Calculations on the band of the rock of CH3 bonded to N (the 3rd highest in wavenumber of 3 such; 2 modes per cell) at the reacting site after the step O-Hf(C5H5)(NMe2)2* → O-HfH(C5H5)(NMe2)* + MeN=CH2 (earlier: HfCp(NMe2)3 binds at O-H and loses NMe2 as HNMe2) on OH-terminated α-cristobalite SiO₂(101) with 4.9 single Si-OH groups per nm² (cell area 1.6 nm²) with PBEsol (remark: not checked against measurements; the product may have lower forms) yield an integrated IR absorption intensity per cell, polarised along the surface normal of 9.6 km/mol.

With r2SCAN+rVV10, we obtain for the band of the Ge-H stretch of GeH bonded to three Si (one mode per cell) on Si0.5Ge0.5(100), with OH on each dimer's Si and H on its Ge, on alternate sides of the row (cell area 1.2 nm²) (remark: not checked against measurements; this method's intensities are noisy on Si and Ge, and weak ones by twofold or more; one random arrangement of the alloy) an integrated IR absorption intensity per cell, polarised along the surface normal of 19 km/mol.

Calculations on the band of the antisymmetric Si-H stretch of SiH2 bonded to C and Si (one mode per cell) at the reacting site before the step SiH2CH3* → SiH* + CH4(g) (at two bonded surface atoms (Si-SiH2CH3 and Si-H)) on otherwise H-saturated Si(110) surface (cell area 1.3 nm²) with rev-vdW-DF2 (remark: not checked against measurements) yield an integrated IR absorption intensity per cell, polarised along the surface normal of 0.0 km/mol.

Calculations on the band of the Hf-O stretch of OH bonded to Hf (mixed with the torsion of OH bonded to Hf; one mode per cell) at the reacting site before the step O-H* + SiMe3Cl → O-SiMe3* + HCl on hydroxylated monoclinic HfO₂(1̄11) with terminal and bridging OH densities of 2.3 and 2.3 nm⁻² respectively (cell area 1.3 nm²) with r2SCAN+rVV10 (remark: not checked against measurements) yield an integrated IR absorption intensity per cell, polarised along the surface normal of 2.7 km/mol.

With PBEsol, we obtain for the band of the O-H stretch of weakly hydrogen-bonded OH bonded to two Al (mixed with the O-H stretch of hydrogen-bonded OH bonded to two Al; one mode per cell) at the reacting site after the step O-H* + MoF6 → O-MoF5* + HF on OH-terminated α-Al₂O₃(0001) with 15.3 bridging OH nm⁻² (cell area 1.4 nm²) (remark: not checked against measurements; the product may have lower forms; rough, from few k-points) a per-cell infrared absorption intensity summed over x and y in the surface plane of 6.2 km/mol.

Calculations on the band of the antisymmetric C-H stretch of CH3 bonded to N (the higher in wavenumber of 2 such; one mode per cell) at the reacting site after the step N-H* + Hf(NEtMe)4 → N-Hf(NEtMe)3* + HNEtMe on β-Si₃N₄(0001) (NH₂: 6.0 nm⁻², NH: 6.0 nm⁻²) (cell area 1.5 nm²) with r2SCAN+rVV10 (remark: not checked against measurements; the product may have lower forms) yield an integrated IR absorption intensity per cell, polarised along the surface normal of 0.4 km/mol.

Calculations on the band of the symmetric Ru-N stretch of N bonded to two C and two Ru (mixed with the motion of the slab's own bonds; one mode per cell) at the reacting site before the step NMe2* + H* → HNMe2 (earlier: HNMe2 dissociates at a bond to H) on clean Ru(0001) (cell area 1.0 nm²) with PBEsol (remark: not checked against measurements) yield an integrated IR absorption intensity per cell, polarised along the surface normal of 1.7 km/mol.

With PBEsol, we obtain for the band of the twist of NH2 bonded to Al and Hf (mixed with the bend of NH bonded to three Al; wag of NH2 bonded to Al and Hf; one mode per cell) at the reacting site after the step N-H* + HfCl4 → N-HfCl3* + HCl on AlN(101̄0) passivated with one NH₂ group on every outermost Al and one H atom on every outermost N (cell area 0.9 nm²) (remark: not checked against measurements; the product may have lower forms; rough, from few k-points) a per-cell infrared absorption intensity summed over x and y in the surface plane of 36 km/mol.